First-principles data

Calculations on the (10-11) surface of CaTiO3 in R-3 (13.1 Å film) with HSE yield a mean nearest-neighbour (NN) spacing of 1.926 angstrom, a film thickness measured between the outermost atomic centers of 12.58 angstrom and a minimum atomic pair distance r_min of 1.738 angstrom.
With r²SCAN, we obtain for the (010) surface of Hf4RhPd in Cmmm, orthorhombic (slab thickness = 10.5 Å) a workfunction of 4.25 eV.